Computed values

Q: What does PBEsol ΔSCF on HSE06 geometries give for a Si atom (bonded to 3 O at 1.60 to 1.62 Å and 1 Si at 2.34 Å; bonded to the added O; 1.4 Å into the amorphous SiO2 from the interface) at a Si dangling bond (backed by two O and one Si) with added O (charge -1; 1.8 Å into the amorphous SiO2 from the interface) in a stack of Si(110) with an overlayer of SiO2 (remark: atoms' shifts narrowly missed their lab check; one small model of the interface; the frozen core made Si's shifts 12% too large in test molecules)?
A: The Si 2p core-level shift relative to the same atom in the defect-free structure is 0.32 eV, the Si 2p ΔBE, initial-state part (with defect minus without, same atom) is 0.19 eV and the final-state component of the Si 2p CLS vs. the same atom in the defect-free cell is 0.13 eV.

Task: estimate the HSE06 ΔSCF result for a Si atom (bonded to 2 O at 1.62 to 1.74 Å and 2 C at 1.86 to 1.88 Å; 1.9 Å from the defect's centre; 0.7 Å into the 4H-SiC from the interface) at a C vacancy (charge 0; 0.8 Å into the 4H-SiC from the interface) in a stack of SiO2 layer on the 4H-SiC(11-20) surface (remark: atoms' shifts narrowly missed their lab check; one small model of the interface; atoms move off their sites; the frozen core made Si's shifts 12% too large in test molecules).
Answer: Si 2p core-level shift relative to the same atom in the defect-free structure 0.92 eV